Q: What does r²SCAN give for the (101̄0) surface of VMoN₂ in P3̄m1, no. 164 (7.2 Å film)?
A: The work function φ is 4.43 eV.

Task: estimate the GGA-PBEsol result for antimony at the selenium position in a sheet of Sn₂PtS₄Se₂ (1 in 6) (remark: doubtful).
Answer: work function φ 5.76 eV

Q: What does MACE-MPA-0+D3(BJ) (machine-learned potential) give for ordered In₀.₅Ga₁.₅O₃ in R3, no. 146?
A: The mixing enthalpy with respect to R3̄c Ga₂O₃ and R3̄c In₂O₃ is 20.79 meV atom⁻¹.

Task: estimate the PET-OMAD-S (machine-learned potential) result for In₂Al₅GaN₂As₆ in Cm, no. 8.
Answer: incompressibility 77 GPa

Task: estimate the GGA-PBEsol result for the (100) surface of Sb₂Te₃ in Immm, no. 71 (6.5 Å film).
Answer: specific surface energy 0.29 J m⁻²

Task: estimate the GGA-PBEsol result for HfNb2 in P-3m1.
Answer: ΔEf 0.08 eV/atom

Task: estimate the PET-OMat-S+D3(BJ) (machine-learned potential) result for ordered Cd₀.₇₅Zn₀.₂₅Se in Pmm2, no. 25.
Answer: polycrystalline shear modulus in the Voigt-Reuss-Hill approximation 16.64 GPa and Hill-averaged Young's modulus 45.12 GPa

Task: estimate the PW91 result for a neutral interstitial copper atom in ordered Si₀.₅Ge₀.₅ in Pmma, no. 51 (32-atom cell, Si-rich) (remark: doubtful: it includes the strain energy of another functional's geometry).
Answer: energy of formation 1.84 eV

Task: estimate the GW (G0W0 from PBEsol) result for SrCaHfGeO₆ in F4̄3m, no. 216.
Answer: calculated bandgap 6.39 eV

Task: estimate the RPBE result for the (010) surface of ordered W₀.₅Mo₀.₅ in Cmmm, no. 65 (11.1 Å film) (remark: doubtful: it includes the strain energy of another functional's geometry).
Answer: specific surface energy 2.87 J m⁻²

Task: estimate the DFT-LDA result for ordered BaSe₀.₇₅S₁.₂₅ in P1, no. 1.
Answer: ΔEf -1.53 eV/atom

Task: estimate the MACE-MPA-0 (machine-learned potential) result for scandium at the tantalum position (site 1 of 4) in TaSiC₂ in P3m1, no. 156 (1 in 12).
Answer: substitutional energy -0.49 eV